Within optB88-vdW//rev-vdW-DF2, the reaction AlH3(N(CH3)3)* → AlH2(N(CH3)3)* + H* on Ir(111) precovered with 3.1 acac per nm² (1.61 nm² cell, acac: acetylacetonate) (remark: the same calculation in rev-vdW-DF2 missed its lab check on clean surfaces' barriers; the layer has a lower arrangement that the search missed; the layer rearranges into a higher form than its reference, and a lower one may exist; the search may have missed a lower arrangement of the layer; any barrier to entering the layer is left out) is found to have an apparent activation barrier, referenced to the gas-phase reactant of -3.04 eV.
the reaction Co(acac)3* → Co(CH3C(O)CHC(CH2)O)(acac)2* + H* on Si-terminated CoSi2(111) precovered with 6.1 Co per nm² (1.49 nm² cell, acac: acetylacetonate) was studied in RPBE//rev-vdW-DF2 (remark: the barrier may be too high, as the path starts above the reactants' lowest state), where its apparent activation barrier, referenced to the gas-phase reactant equals 1.47 eV and its transition-state energy relative to that on the clean surface, both referenced to the gas phase equals -1.02 eV.
(CH3)2NNH2* → CH3N(CH2)NH2* + H* on Ru(0001) precovered with 9.8 O/nm² (1.02 nm² cell) was studied in rev-vdW-DF2 (remark: this method missed its lab check on clean surfaces' barriers; any barrier to entering the layer is left out), where its apparent activation barrier, referenced to the gas-phase reactant equals -0.89 eV.
the reaction Mo((CH3)3CN)2(N(CH3)2)2* → Mo(CH3C(CH2)(CH3)N)((CH3)3CN)(N(CH3)2)2* + H* on Mo(110) precovered with 4.6 CO per nm² (1.75 nm² cell) was studied in optB88-vdW//rev-vdW-DF2 (remark: the same calculation in rev-vdW-DF2 missed its lab check on clean surfaces' barriers; any barrier to entering the layer is left out), where its apparent activation barrier, referenced to the gas-phase reactant equals -4.18 eV.
Within RPBE//rev-vdW-DF2, the reaction MoOCl4* → MoOCl3* + Cl* on Si-terminated Mo3Si(110) precovered with 14.8 O per nm² (1.35 nm² cell) (remark: the layer has a lower arrangement that the search missed; the surface itself rearranges; the layer rearranges into a higher form than its reference, and a lower one may exist; any barrier to entering the layer is left out) is found to have an apparent activation barrier, referenced to the gas-phase reactant of 1.91 eV.
the surface reaction AlI$_3$_ad → AlI$_2$_ad + I_ad on Al-terminated Al$_3$Ti(110) in the presence of 8.6 coadsorbed Br per nm² (A = 1.4 nm²) was studied in r2SCAN+rVV10//rev-vdW-DF2 (remark: the same calculation in rev-vdW-DF2 missed its lab check on clean surfaces' barriers; the layer has a lower arrangement that the search missed; the surface itself rearranges; counts from the reactant's rearranged layer; the top may be too high, as its layer is in a higher form than the reactant's; may include a further rebuilding of the surface), where its apparent activation barrier, referenced to the gas-phase reactant equals 0.65 eV.
Within optB88-vdW//rev-vdW-DF2, the reaction NiCp(NO)* → Ni(NO)* + (Cp)* on Ni/Si-terminated NiSi(111) precovered with 4.3 I per nm² (A = 1.16 nm²) (remark: the same calculation in rev-vdW-DF2 missed its lab check on clean surfaces' barriers; the saddle has no imaginary mode on a rigid slab; the layer rearranges into a higher form than its reference, and a lower one may exist; DFT didn't follow the whole path; the saddle is mainly another motion than the bond's breaking; further bonds break past the saddle) is found to have an apparent activation barrier, referenced to the gas-phase reactant of -0.55 eV and a transition-state energy relative to that on the clean surface, both referenced to the gas phase of 1.13 eV.
the reaction Pt(CH3)2(CO)2* → Pt(CH2)(CH3)(CO)2* + H* on Si-terminated PtSi(011) (axes b < a < c) precovered with 5.7 Cl per nm² (1.58 nm² cell) was studied in RPBE//rev-vdW-DF2 (remark: the surface itself rearranges), where its apparent activation barrier, referenced to the gas-phase reactant equals 2.79 eV.
Within RPBE//rev-vdW-DF2, the reaction CH3CH2OH* → CH2CH2OH* + H* on Rh(111) precovered with 1.9 (MeCp) per nm² (1.57 nm² cell) (remark: any barrier to entering the layer is left out) is found to have an apparent activation barrier, referenced to the gas-phase reactant of 1.35 eV.
Within RPBE//rev-vdW-DF2, the reaction Cu(P(CH3)3)(Cp)* → Cu(Cp)* + P(CH3)3* on Al-terminated θ-CuAl2(001) precovered with 3.3 (Cp) per nm² (A = 1.83 nm²) (remark: the barrier may be far too high, as the path may not begin at the reactant's lowest pose; the layer rearranges into a higher form than its reference, and a lower one may exist; the search may have missed a lower arrangement of the layer) is found to have an apparent activation barrier, referenced to the gas-phase reactant of 2.75 eV.
the elementary step Al(CH$_3$)$_2$Cl* → Al(CH$_3$)Cl* + CH$_3$* on Al$_3$Sc(111) (Al/Sc termination) precovered with 5.2 I per nm² (A = 1.16 nm²) was studied in RPBE//rev-vdW-DF2 (remark: the layer rearranges into a higher form than its reference, and a lower one may exist; any barrier to entering the layer is left out), where its apparent activation barrier, referenced to the gas-phase reactant equals 1.45 eV.
the reaction Ru(acac)3* → Ru(CH3C(O)CC(CH3)O)(acac)2* + H* on Al-terminated RuAl(100) precovered with 1.9 CH3CH(CH2)CH3 per nm² (1.61 nm² cell, acac: acetylacetonate) was studied in rev-vdW-DF2 (remark: this method missed its lab check on clean surfaces' barriers; any barrier to entering the layer is left out), where its apparent activation barrier, referenced to the gas-phase reactant equals -1.40 eV.